[DFT (PBEsol)] tetragonal cadmium silicon diarsenide (#115): density of electronic states g(E) within roughly 0.2 eV on either side of the Fermi level = 0.120 states/eV per atom, Hill shear modulus = 25.25 GPa, Hill Young's modulus E_H = 67.12 GPa, elastic constant C11 = 98.46 GPa, elastic constant C12 = 40.59 GPa, elastic constant C13 = 52.19 GPa
[DFT (PBEsol)] tetragonal GeSiC2 (#115), 8 GPa: static dielectric constant κ = 10.5
[r2SCAN meta-GGA] rhombohedral Zn4HgSSe4 (#160): minimum optical phonon frequency ω_min at the Γ point (imaginary modes negative) = 21.85 cm^-1
[HISS] Sr2MoH2 (Fmmm): density of electronic states g(E) within roughly 0.4 eV on either side of the Fermi level = 0.407 states/eV per atom, near-E_F spin polarization = 15.02 %, highest spin magnetic moment among all atomic sites = 4.731 μB
[AM05] tetragonal Mg-Ir-Cu compound Mg4IrCu (#97), 2.5 GPa: density of electronic states g(E) within roughly 0.2 eV on either side of the Fermi level = 0.228 states/eV per atom
[r2SCAN meta-GGA] tetragonal Ga4AlAs5 (gallium aluminum arsenide) (#82): maximum zone-centre vibrational frequency of the computational cell = 350.7 cm^-1
[r2SCAN+D3(BJ)-ATM] CdGa4P4Se (R3m), +5.4% shear strain between [1-100] and [11-20]: calculated E_g^dir = 1.521 eV
[DFT (PBEsol)] Sc2P (P4/nmm): density of electronic states g(E) within roughly 0.2 eV on either side of the Fermi level = 0.743 states/eV per atom, Hill shear modulus = 70.37 GPa, Hill Young's modulus E_H = 171.3 GPa, elastic constant C11 = 174.0 GPa, elastic constant C12 = 55.69 GPa, elastic constant C13 = 53.19 GPa